InSb2GaAlAs5 in Cm, No. 8
functional: DFT (PBEsol)
formation energy from the elements: 0.0 eV/atom

K3Tl2InI6 in Cm, No. 8
functional: hybrid DFT (HSE06)
formation energy from the elements: -1.2 eV/atom

YPdAs in F-43m
functional: DFT (r2SCAN)
formation energy from the elements: -1.2 eV/atom

La2Al2Se in R-3m
functional: rSCAN
formation energy from the elements: -1.3 eV/atom